Computed values

Calculations on the reaction Ti(NMe2)4 → Ti(NMe2)3* + NMe2* (Ti(NMe2)4 = tetrakis(dimethylamido)titanium) on amorphous HfO<sub>2</sub> with 6.7 OH/nm² (1.19 nm² of surface per supercell) with r²SCAN+rVV10 (remark: one patch of a glass that a learned potential made) yield a Bader partial charge on the reacting Hf atom in the transition-state structure of 2.68 e, a Bader partial charge on the reacting O atom in the transition-state structure of -1.30 e, a Bader partial charge on the reacting Ti atom in the transition-state structure of 2.11 e and a Bader partial charge on the reacting N atom in the transition-state structure of -1.24 e.